DFT results

| Crystal | Space group | System | Functional | Remark | Result |
|---|---|---|---|---|---|
| vacancy-compensated Cd-doped HfO2 in the antipolar Pbca structure, 3.12% Cd on cation sites, 1.56% V_O on O sites | - | σ = 0, single SQS configuration, Hf31CdO63 | r²SCAN | not checked against measurements | energy relative to the polar o-phase (Pca2_1) -14.6 meV per formula unit |
| monoclinic HfO2 | P21/c | N on O's site next to N on O's site, charge +3, spin 1/2, on the O site with 3 Hf at a mean 2.08 Å and the O site with 3 Hf at a mean 2.08 Å, about C1 symmetry, nucleus: O with 4 Hf at 2.03 to 2.32 Å, 3.59 Å from the atom with the most spin | r2SCAN on HSE06 geometries | - | ¹⁷O quadrupole coupling constant 0.91 MHz; Voronoi spin population of the atom 0.012 electrons |
| initially clean, siloxane-terminated α-quartz SiO2(0001) surface after adsorption of 4.9 HF molecules per nm² | - | removal of one surface atom as SiF4(g), lateral cell area of 1.44 nm² | RPBE//r2SCAN+rVV10 | not checked against measurements; a rebuilt layer, which a real surface needn't reach; an upper bound | removal energy at the easiest site found, with any ligands taken from the surface 5.99 eV |
| SrNiGe2 | Cmcm, No. 63 | at the r2SCAN equilibrium geometry, lattice constants ordered c < a < b | HSE06 | - | ballistic conductance per unit area across the (001) plane 0.639 ×10¹⁵ S/m²; ballistic conductance per unit area across the (100) plane 0.516 ×10¹⁵ S/m²; ballistic conductance per unit area across the (010) plane 0.389 ×10¹⁵ S/m²; ballistic conductance per unit area across the (110) plane 0.515 ×10¹⁵ S/m²; ballistic conductance per unit area across the (101) plane 0.567 ×10¹⁵ S/m²; ballistic conductance per unit area across the (011) plane 0.630 ×10¹⁵ S/m² |
| copper dialuminide | I4/mcm, No. 140 | free-standing 0.65 nm diameter [001] nanowire, 11 atoms per unit cell, composition Al7Cu4, T = 300 K, transport along the wire axis | r²SCAN | not checked against measurements; partly reconstructed from the ideal cut | ballistic conductance G_b 2.63 G₀; ballistic Landauer conductance per cross-sectional area G/A 0.618 ×10¹⁵ S/m²; area-normalized ballistic conductance relative to bulk 0.554; σ/σ_bulk (same constant τ) 0.395 |
| a-Al2O3 with an OH site density of 7.2 sites/nm² | - | reaction C3H9OSi* + H2 → C3H10OSi + H* at a full inhibitor layer of hexamethyldisilazane (bound by SiMe3(NHSiMe3) + H* → SiC3H9* + SiC3H11N; 2.7 per nm²), supercell area 1.11 nm², p_gas = 10 Pa | transition-state theory on optB88-vdW//r2SCAN+rVV10 | r2SCAN+rVV10 missed its lab check on layers' densities and losses; one patch of a glass that a learned potential made; the slab has a lower form | Arrhenius activation energy E_a with the adsorbed state as initial state, T = 250 °C 1.77 eV; common logarithm of the forward reaction rate coefficient (per second, from the adsorbed state) at 250 °C -6.6; log10 of the back-reaction rate constant in s⁻¹ at 250 °C 7.7; Arrhenius activation energy for desorption of the gaseous product at 250 °C 1.22 eV; base-10 logarithm of the product desorption rate constant in s⁻¹ at 250 °C 6.6; log10 of the reaction probability per surface collision at 250 °C -20.8 |
| BN | F-43m | F on N's site, charge +2 | r2SCAN + T-matrix | not checked against measurements; the defect's scattering is probably a little low; a weak resonance can come from the cell's size | phonon frequency at the scattering resonance 6.6 THz |
| gaseous ZrI4 | - | name: zirconium tetraiodide | B2GP-PLYP-D3(BJ)//ωB97X-D3(BJ) | - | vertical ionization potential 9.31 eV |
| rhodium | Fm-3m, No. 225 | Mn on Rh's site at the coherent twin boundary on (111) | RPBE on r2SCAN geometries | not checked against measurements | E_seg at the site nearest the fault plane, negative for binding -0.032 eV; ΔE_seg (most favorable site near the fault, negative = segregation favored) -0.051 eV |
| pristine GaAs (110) facet | - | C atom (in C2H6N; bonded to 3 H and N; one of 2 alike) of the adsorbed product of the step Hf(NMe2)4 → Hf(NMe2)3* + NMe2*, adsorbed at an areal density of 0.74/nm² | r2SCAN ΔSCF on r2SCAN+rVV10 geometries | not checked against measurements; the product may have lower forms | C 1s BE shift from C attached to 3 H and one N in TDMAHf vapor -0.95 eV; carbon 1s chemical shift (initial-state part, relative to carbon bonded to 3 H and N in TDMAH vapour) 0.49 eV; final-state contribution to the C 1s binding energy shift relative to C bonded to 3 H and N in gas-phase Hf(NMe2)4 -1.44 eV |
| low-density amorphous InGaZnO4 (5.24 g/cm³) | - | Ga atom (with a share of the trapped electrons; neighbours O at 1.87, 1.88 and 1.92 Å; nearest metal Ga at 2.57 Å; 1.5 Å from the defect) at an O vacancy (charge 0; the missing O was bonded to 2 Ga and 2 Zn; nearest metals Ga at 1.5 Å, Ga at 1.6 Å, Zn at 2.5 Å, Zn at 3.3 Å and Zn at 3.6 Å) | LAK ΔSCF on r2SCAN geometries | not checked against measurements; a learned potential made the glass | Ga 2p core-level binding energy shift relative to the Ga average in the defect-free film -0.51 eV |
| spinel nickel cobalt sulfide | - | structure optimized with r2SCAN | HSE06 | - | product of bulk resistivity and electron mean free path, ρ₀λ, for constant mean free path 19.9 ×10⁻¹⁶ Ω m² |